With HSE06 with spin–orbit coupling, we obtain for holes in Al<sub>2</sub>GeTe<sub>4</sub> in I-4 a peak thermoelectric power factor per relaxation time at 300 K of 18 ×10¹⁰ W/(m K² s), a peak thermoelectric power factor per relaxation time at 600 K of 38 ×10¹⁰ W/(m K² s) and a peak thermoelectric power factor per relaxation time at 900 K of 54 ×10¹⁰ W/(m K² s). With r²SCAN with spin–orbit coupling, we obtain for Ba2MgGa2P4 in C2/m (remark: The undoped crystal's own electrons and holes change the coefficient by 10 μV/K or more up to 10¹⁹ per cm³ at 600 K and up to 10²⁰ at 900 K, and the second set's often at heavier doping and lower temperature too. Those values, of which some even have their sign reversed, hang on the gap, and on giving electrons and holes the same relaxation time. r2SCAN usually makes a gap too narrow. HSE06 gives these bands a gap of 0.91 eV) a Seebeck coefficient S of the undoped material at 300 K of -197 uV/K, a Seebeck coefficient S of the undoped material at 600 K of -104 uV/K and a Seebeck coefficient S of the undoped material at 900 K of -70 uV/K. With r2SCAN meta-GGA, we obtain for Li<sub>4</sub>O<sub>6</sub>RuTc in C2 a specific heat at constant volume at 298 K of 0.696 J/(g K). With HSE06 hybrid DFT, we obtain for Ba2MgSi2O7 in C2/c an electronic dielectric constant of 2.78, an index of refraction of 1.67, a double refraction of 0.023, a reflectance in the transparent region below the gap of 0.063 and an electronic contribution to the polarizability of 15.9 Å³ per formula unit. With HSE06 with spin–orbit coupling, we obtain for holes in AuSiP in R3m a thermopower at 600 K for a doping level of 1e+18 cm⁻³ of 800 uV/K, a thermopower at 600 K for a doping level of 1e+19 cm⁻³ of 601 uV/K, a thermopower at 600 K for a doping level of 1e+20 cm⁻³ of 403 uV/K and a thermopower at 600 K for a doping level of 1e+21 cm⁻³ of 206 uV/K. With r²SCAN+rVV10, we obtain for hexagonal GST-225 in P-3m1 (remark: may be too low, without LO-TO splitting) an ω<sub>max</sub> of 190 cm^-1. With r2SCAN meta-GGA, we obtain for Ag<sub>2</sub>Ba in P6/mmm a root-mean-square displacement of barium along the c axis at 298 K of 0.116 Å, a root-mean-square displacement of barium perpendicular to the c axis at 298 K of 0.128 Å, a root-mean-square displacement of silver along the c axis at 298 K of 0.166 Å and a root-mean-square displacement of silver perpendicular to the c axis at 298 K of 0.121 Å. Calculations on MgPd6Bi in P4/mmm with PBEsol with spin–orbit coupling yield an ω<sub>p</sub> of 3.5 eV, a root-mean-square Fermi velocity of 0.33 ×10⁶ m/s, a N(E<sub>F</sub>) for both spins of 0.69 per eV per atom, a total e–ph coupling constant of 0.31, an electron-phonon coupling parameter for transport of 0.32 and a phonon energy ħω where cumulative λ<sub>tr</sub>(ω) reaches λ<sub>tr</sub>/2 of 11 meV.